Computed values

## gas-phase reaction MoF6 + Si(CH3)(OSiH3)3 → Mo(CH3)F5 + SiF(OSiH3)3, second reactant: a molecular model of a methyl; surface modeled: a low-k organosilicate
r2SCAN-D4//ωB97X-D3(BJ) results
remark: not checked against measurements
singlet TS enthalpy relative to isolated reactants (T = 298 K): 188.8 kJ mol⁻¹

## the gas-phase reaction IrCl3 + H2 → IrHCl2 + HCl
ωB97M-V results
remark: not checked against measurements; oxidative addition wasn't searched
enthalpy of activation at 298 K (one step, relative to separated reactants): 33.1 kJ mol⁻¹
G_TS − ΣG(separated reactants) at 298 K and 1 bar, one step: 64 kJ mol⁻¹
G_TS − ΣG(separated reactants) at 500 K and 1 bar, one step: 86 kJ mol⁻¹
G_TS − ΣG(separated reactants) at 700 K and 1 bar, one step: 108 kJ mol⁻¹
activation entropy ΔS‡ at 298 K and 1 bar, elementary step, referenced to the isolated reactants: -104 J/(mol K)